Calculated properties

Within r²SCAN, Nb5Ta4Ti (P4/mmm) is found to have a lattice parameter a of 3.297 angstrom, a length of lattice vector c of 16.51 angstrom, a ρ_calc of 11.44 g/cm³, a ⟨d_NN⟩ of 2.851 angstrom and a shortest interatomic distance of 2.837 angstrom.

Within DD-RSH-CAM, a neutral F vacancy (site 1 of 2) in LiH2AsOF6 (Imma) (44-atom cell) (remark: doubtful) is found to have a calculated largest spacing between adjacent energy levels near the Fermi level of 6.683 eV.

Within HSE06+D3(BJ), a S dopant on a F site (S_F) (site 1 of 2) in MoMgF6 (C2/m) (1 in 24) (remark: doubtful) is found to have a calculated largest spacing between adjacent energy levels near the Fermi level of 2.304 eV.

Within GGA-PBEsol, Co2CuAs2O8 (P-1) is found to have an enthalpy of formation of -0.96 eV per atom.

The (100) surface of ZrMoO4 (Cmmm) (10.0 Å film) was studied in MACE-MPA-0 (machine-learned potential), where its specific surface energy equals 0.80 J m⁻².

Within GGA-PBEsol, a neutral Ni-on-Cu antisite in Ru2Ni3CuAl6 (P4mm) (48-atom cell, from the pure elements) is found to have a formation energy E_f of -0.79 eV.

Within r2SCAN+SOC, an Au dopant on a Mo site (Au_Mo) in MoP2 (Cmc21) (1 in 12) (remark: doubtful: it includes the strain energy of another functional's geometry) is found to have a substitutional energy of 3.99 eV.

La4YSe5 (I4/m) was studied in r²SCAN, where its density of electronic states g(E) within roughly 0.2 eV on either side of the Fermi level equals 0.550 states/eV per atom.

A neutral C interstitial in Sr3Pt4Zn4 (I-42m) (33-atom cell) was studied in HSE, where its density of electronic states g(E) within roughly 0.4 eV on either side of the Fermi level equals 0.312 states/eV per atom.

Within PET-MAD-S 1.6 (machine-learned potential), ZnTi8Sb2 (C2/m) is found to have a Voigt–Reuss–Hill shear modulus of 36.96 GPa, a Young's modulus (Voigt–Reuss–Hill average) of 98.79 GPa, a Voigt-Reuss-Hill Poisson ratio ν_VRH of 0.337, a longitudinal sound speed in the polycrystalline material of 5.044 km/s, a S-wave velocity of the polycrystalline material of 2.503 km/s and an elastic Debye temperature θ_D of 320.9 K.

A (001)-oriented surface of CrAsTe (P213) (6.3 Å film) was studied in HISS (remark: doubtful: the k-points may have missed a band edge, or a crossing of bands), where its CBM depth below vacuum equals 4.64 eV.

A sheet of AgBSe2 was studied in GGA-PBEsol, where its valence band maximum below the vacuum level equals 5.54 eV.